{"formula": "4H-SiC", "case": "pair made of a magnesium dopant on a silicon site and a silicon-on-carbon antisite defect (MgSi–SiC), 4H polytype, charge +3, spin 1/2, on the quasi-cubic site of C and the quasi-cubic site of Si, about Cs symmetry, nucleus: Si with 4 C at 1.82 to 1.97 Å, 1 Mg at 2.39 Å and 3 Si at 2.45 to 2.49 Å, part of the defect, 4.29 Å from the atom with the most spin", "xc": "PBEsol on HSE06 geometries", "remark": "the isotropic part lacks core polarization", "isotropic ²⁹Si hyperfine coupling a [MHz]": 2.67, "axial ²⁹Si hyperfine coupling b (A∥ = a + 2b) [MHz]": 0.24}
{"formula": "diamond cubic Si", "sg": "Fd-3m", "case": "Au on Si's site next to interstitial Li, charge 0, spin 1, about C3v symmetry, nucleus: Si with 4 Si at 2.33 to 2.35 Å, 6.11 Å from the atom with the most spin, mean of 3 alike", "xc": "r²SCAN on HSE06 geometries", "remark": "the ground state is unsure; the isotropic part lacks core polarization", "isotropic ²⁹Si hyperfine coupling a [MHz]": -7.56, "axial ²⁹Si hyperfine coupling b (A∥ = a + 2b) [MHz]": -1.68}